Formula & Space group & System & Method & Remark & Result \\
\hline
Zn$_{2}$SrP$_{2}$ & I4/mmm, No. 139 & - & r2SCAN & - & atomic volume 20.0 Å³/atom \\
Pd$_{2}$P & P31m, No. 157 & neutral palladium monovacancy (4-fold site), 27-atom cell, P-rich growth conditions & rMS-RPBEl & doubtful: it includes the strain energy of another functional's geometry & E$_{f}$ 0.08 eV \\
Tl$_{6}$SI$_{4}$ & P4/mnc, No. 128 & neutral thallium monovacancy (site 1 of 2), 44-atom host supercell, chemical potentials taken from the elemental phases & HSE06 & doubtful: it includes the strain energy of another functional's geometry & E$_{f}$ 1.87 eV \\
PtSnTi$_{2}$S$_{8}$ & P3m1, No. 156 & neutral titanium monovacancy (site 2 of 2), 36-atom supercell & HSE06 & - & calculated width of the largest electronic gap close to E$_{F}$ 0.983 eV; calculated gap between the highest occupied and lowest unoccupied levels 0.983 eV \\